DFT results

Within r2SCAN+rVV10, RuZr6Br15 (space group Im-3m, no. 229) is found to have a formation energy from the elements of -1.5 eV per atom.
Mo3VSe8 (space group P-6m2, no. 187) was studied in r2SCAN+rVV10, where its magnetization M equals 0.1 μ_B/atom.
SrBa2SbO6 (space group Fm-3m, no. 225) was studied in r2SCAN, where its orbital-resolved DOS at EF for Ba 5d (eV⁻¹ per Ba atom) equals 0.064, its orbital-resolved DOS at EF for Sr 4d (eV⁻¹ per Sr atom) equals 0.019, its orbital-resolved DOS at EF for Sb 5s (eV⁻¹ per Sb atom) equals 0.00, its orbital-resolved DOS at EF for Sb 5p (eV⁻¹ per Sb atom) equals 0.005 and its orbital-resolved DOS at EF for O 2p (eV⁻¹ per O atom) equals 0.89.
C13H8N2O5 (space group Fdd2) was studied in r2SCAN+rVV10, where its number of electrons in occupied 2p states per C atom equals 2.8, its band center ε_2p − E_VBM of occupied C states equals -4.34 eV, its number of electrons in occupied 1s states per H atom equals 0.7, its band center ε_1s − E_VBM of occupied H states equals -5.27 eV, its number of electrons in occupied 2p states per O atom equals 4.4 and its band center ε_2p − E_VBM of occupied O states equals -3.02 eV.
PtPd2RhBa6 (space group R3, no. 146) was studied in r2SCAN, where its bulk modulus B equals 26 GPa.
Within r2SCAN, RhTlF4 (space group C2/c, no. 15) is found to have a distance to the convex hull of 0.0 meV/atom, a cohesive energy Ec of 3.74 eV per atom, a mass per unit volume of 7.15 g cm⁻³ and an E_form (SOC) of -1.868 eV per atom.
Within r2SCAN, InCoMg4 (space group Immm, no. 71) is found to have a magnetization M of 0.0 μ_B/atom.
Zn3Rh4Mn (space group Pmmm, no. 47) was studied in r2SCAN, where its nearest-neighbour Mn–Rh distance equals 2.58 angstrom and its nearest-neighbour Rh–Zn distance equals 2.59 angstrom.